Calculated properties

Calculations on the (001) surface of Ca3Mn2O6 (space group I4/mmm) (ending in O over Ca, from the bulk band edges) with r2SCAN+U yield an electron affinity of 3.24 eV.
With r2SCAN meta-GGA, we obtain for the (10-11) surface of Ba7Zr(BO3)6 (space group R-3) (ending in BO over O, from the bulk band edges) an electron affinity of 1.28 eV.
With r2SCAN+U+rVV10, we obtain for the (1 0 0) surface plane of Mn(OH)Cl (space group Pnma) (outermost layer OHCl, subsurface Mn, from the bulk band edges) an electron affinity of 2.50 eV.
Calculations on the (0 0 1) surface plane of monoclinic SrBiO3 (outermost layer O, subsurface 2 Sr, from the bulk band edges) with r2SCAN meta-GGA yield an electron affinity of 2.49 eV.
Calculations on the (1 1 0) surface plane of Cu2ZnSiTeS3 (space group Cm) (outermost layer half a layer of Zn, subsurface Te, from the bulk band edges) with r2SCAN meta-GGA yield an electron affinity of 3.22 eV.
With r2SCAN+rVV10, we obtain for the (2 1 1) surface plane of ordered Mg0.75Zn0.25Se (space group P-43m) (outermost layer half a layer of Mg2Se2, subsurface MgZnSe2, from the bulk band edges) an electron affinity of 4.16 eV.
Calculations on the (1 0 0) surface plane of Ca3MnFe2O8 (space group P2_1) (outermost layer 2 O, subsurface O, from the bulk band edges) with HSE06 hybrid DFT yield an electron affinity of 3.85 eV.
Calculations on the (10-11) surface of BaMg2P2 (space group P-3m1) (ending in Mg over P, from the bulk band edges) with r2SCAN+rVV10 yield an electron affinity of 2.32 eV.
Calculations on the (1 2 0) surface plane of GeF2 (space group Pnma) (outermost layer F, subsurface Ge, from the bulk band edges) with r2SCAN+rVV10 yield an electron affinity of 2.85 eV.
With HSE06 hybrid DFT, we obtain for the (11-20) surface plane of ordered Ga0.5Al0.5Sb (space group R3m) (outermost layer GaAlSb2, subsurface GaAlSb2, from the bulk band edges) an electron affinity of 3.95 eV.
With HSE06 hybrid DFT, we obtain for the (1 1 0) surface plane of Li2Cu2TeO6 (space group C2/m) (outermost layer O, subsurface Cu, from the bulk band edges) an electron affinity of 3.20 eV.
With HSE06 hybrid DFT, we obtain for the (10-11) surface plane of Zn2SiO4 (space group R-3) (outermost layer O (out of 3 O), subsurface Zn, Si, O, Zn (out of ZnO) and 2 O, from the bulk band edges) an electron affinity of 3.94 eV.
With HSE06 hybrid DFT, we obtain for the (001) surface of Cu10Hg3Zn2Sn5S20 (space group C2) (ending in half a plane of Hg over S, Cu, S, Sn, S, Cu, S, Hg, S, Cu, S, Sn and S, from the bulk band edges) an electron affinity of 4.68 eV.
With HSE06 hybrid DFT, we obtain for the (110) surface of BaSr3Ti4O12 (space group I4mm) (ending in half a plane of O over BaSrTi2O2, from the bulk band edges) an electron affinity of 3.49 eV.
Calculations on the (10-14) surface plane of trigonal SbI3 (outermost layer I (out of SbI2), subsurface half a layer of I, SbI (out of SbI2) and SbI2, from the bulk band edges) with HSE06 hybrid DFT yield an electron affinity of 3.84 eV.
Calculations on the (121) surface of YInO3 (space group Pnma) (ending in O over 2 O, from the bulk band edges) with HSE06 hybrid DFT yield an electron affinity of 3.09 eV.
Calculations on the (0 1 0) surface plane of Zn2MnTe3 (space group Cc) (outermost layer ZnMnTe2, subsurface ZnMnTe2, from the bulk band edges) with r2SCAN+rVV10 yield an electron affinity of 3.64 eV.
With HSE06 hybrid DFT, we obtain for the (0 1 -1) surface plane of Ag3Cu3P2S8 (space group P1) (outermost layer AgS, subsurface AgS and Cu, from the bulk band edges) an electron affinity of 3.32 eV.
With r2SCAN meta-GGA, we obtain for the (100) surface of AgCd2GaS4 (space group Pmn21) (ending in AgGaS2 over S, from the bulk band edges) an electron affinity of 4.60 eV.
With r2SCAN meta-GGA, we obtain for the (100) surface of SnS2 (space group Fd-3m) (ending in SnS2 over SnS2, from the bulk band edges) an electron affinity of 5.23 eV. In the lab, SnS2 (P-3m1) shows an electron affinity of 4.16 eV (single crystal, 300 K, slight surface contamination, possible band bending, XPS and IPES).
With HSE06 hybrid DFT, we obtain for the (10-10) surface of Na6CoSe4 (space group P63mc) (ending in Na over 2 Na, from the bulk band edges) an electron affinity of 1.38 eV.
With r2SCAN meta-GGA, we obtain for the (0 1 0) surface plane of distorted perovskite SrHfS3 (outermost layer SrS, subsurface S, from the bulk band edges) an electron affinity of 2.62 eV.
With r2SCAN+rVV10, we obtain for the (0001) surface of Sr5Bi2Te2S6 (space group P-3m1) (ending in Te over Bi, from the bulk band edges) an electron affinity of 4.07 eV.
With HSE06 hybrid DFT, we obtain for the (1 0 1) surface plane of Ba2CoO4 (space group Pnma) (outermost layer 2 O, subsurface Ba, from the bulk band edges) an electron affinity of 2.39 eV.
With HSE06 hybrid DFT, we obtain for the (0 1 0) surface plane of ordered Ba0.75Sr0.25O (space group Cmmm) (outermost layer BaSrO2, subsurface Ba2O2, from the bulk band edges) an electron affinity of 0.67 eV.
With r2SCAN+rVV10, we obtain for the (1 1 0) surface plane of ZrSe3 (space group Cmcm) (outermost layer Se, subsurface Se and Zr, from the bulk band edges) an electron affinity of 4.67 eV.
With HSE06 hybrid DFT, we obtain for the (1 1 0) surface plane of fergusonite CeNbO4 (outermost layer CeO, subsurface O, from the bulk band edges) an electron affinity of 0.78 eV.
Calculations on the (1 1 1) surface plane of AgBiFe2O6(O2) (space group P1) (outermost layer O, subsurface FeO, from the bulk band edges) with HSE06 hybrid DFT yield an electron affinity of 5.51 eV.
Calculations on the (001) surface of Sr2RuO5 (space group Pnma) (ending in Sr over O, from the bulk band edges) with HSE06 hybrid DFT yield an electron affinity of 2.89 eV.
With r2SCAN meta-GGA, we obtain for the (11-20) surface plane of ScAlCO (space group P6_3mc) (outermost layer ScAlCO, subsurface ScAlCO, from the bulk band edges) an electron affinity of 2.74 eV.
With HSE06 hybrid DFT, we obtain for the (1 0 1) surface plane of SrZnAsF (space group P4/nmm) (outermost layer Sr, subsurface ZnF, from the bulk band edges) an electron affinity of 1.33 eV.
Calculations on the (0 1 0) surface plane of monoclinic fergusonite-type HoNbO4 (outermost layer 2 O, subsurface Ho, from the bulk band edges) with r2SCAN meta-GGA (remark: 4f levels left out) yield an electron affinity of 3.62 eV.